{"formula": "ordered Ta0.5Nb0.5As0.5Sb0.5", "sg": "Pmm2", "xc": "HSE", "formation energy [eV per atom]": -0.45}
{"formula": "Sr2IrH5", "sg": "I4mm", "xc": "GGA-PBEsol", "formation energy [eV per atom]": -0.65}
{"formula": "Sr2MnWO6", "sg": "I4/m", "xc": "HSE", "remark": "not the ground state", "formation energy [eV per atom]": -2.60}
{"formula": "Sc9HfZr2", "sg": "Immm", "xc": "r²SCAN+SOC", "formation energy [eV per atom]": 0.06}
{"formula": "Ta2W2Co", "sg": "I4/mmm", "xc": "PET-OMat-S (machine-learned potential)", "remark": "not the ground state", "formation energy [eV per atom]": -0.08}
{"formula": "Sc2SSe2", "sg": "Immm", "xc": "r²SCAN", "formation energy [eV per atom]": -2.02}
{"formula": "Ti3Ge", "sg": "Pm-3n", "xc": "HSE", "formation energy [eV per atom]": -0.40}
{"formula": "ScVO4", "sg": "P2/c", "xc": "GGA-PBEsol", "formation energy [eV per atom]": -2.91}